Compound  Symmetry  Case  Functional  Result
NiCo2Ge2  Pmma  Ga substituting for Co (10-fold site), 1 in 12  DFT (PBEsol)  a 4.899 angstrom; length of lattice vector b 3.805 angstrom; lattice constant c 6.649 angstrom; average distance from the dopant site to its 10 nearest neighbors 2.509 angstrom; relative change in volume per atom 2.089 %
CsPbCO3F  P-6m2  Si substituting for C, 1 in 6  hybrid DFT (HSE06)  a 5.526 angstrom; lattice constant c 4.978 angstrom
La2NiO4  Cmce  Ba substituting for La, 12.5% Ba  DFT (r2SCAN)  a 5.434 angstrom; length of lattice vector b 12.74 angstrom; lattice constant c 5.488 angstrom; average distance from the dopant site to its 9 nearest neighbors 2.781 angstrom; relative change in volume per atom -0.554 %
Mg2V3O8  C2/m  -  DFT (r2SCAN)  a 10.57 angstrom; length of lattice vector b 5.726 angstrom; lattice constant c 4.779 angstrom; mass per unit volume 4.090 g/cm^3; mean nearest-neighbor separation 1.870 angstrom; cell angle beta (conventional cell) 112.4 deg